Computed values

| Crystal | System | Method | Remark | Result |
|---|---|---|---|---|
| initially adsorbate-free Mo(110) slab with F added at an areal density of 3.6 nm⁻² | recoil ejection of F from the surface, outward normal impulse on an outermost fluorine atom bound to the surface via 3 molybdenum neighbors, recoil energy 5.69 eV, one trajectory in a 0.84 nm² simulation cell at 0 K | r2SCAN molecular dynamics | the fragment may still share charge with the slab where its flight was stopped | restoring force F acting on the recoiling F atom at 7.26 fs 2.45 eV/Å; restoring force F acting on the recoiling F atom at 15.44 fs 2.38 eV/Å; restoring force F acting on the recoiling F atom at 23.42 fs 1.89 eV/Å; restoring force F acting on the recoiling F atom at 34.85 fs 1.24 eV/Å; restoring force F acting on the recoiling F atom at 48.52 fs 0.59 eV/Å; restoring force F acting on the recoiling F atom at 61.16 fs 0.40 eV/Å |
| AlN(0001) partially F-terminated, 3 F to every 4 top-layer Al | recoil ejection of F from the surface, T = 0 K, cell area A = 1.00 nm², E$_{recoil}$ = 8.005 eV, outward and ⊥ surface, F bound to 2 substrate Al atoms, height −0.49 Å relative to the topmost atom, single trajectory | r2SCAN molecular dynamics | the fragment may still share charge with the slab where its flight was stopped | restoring force F acting on the recoiling F atom at 6.11 fs 3.15 eV/Å; restoring force F acting on the recoiling F atom at 12.93 fs 3.21 eV/Å; restoring force F acting on the recoiling F atom at 19.49 fs 2.49 eV/Å; restoring force F acting on the recoiling F atom at 28.68 fs 1.71 eV/Å; restoring force F acting on the recoiling F atom at 39.5 fs 1.12 eV/Å; restoring force F acting on the recoiling F atom at 49.66 fs 0.57 eV/Å |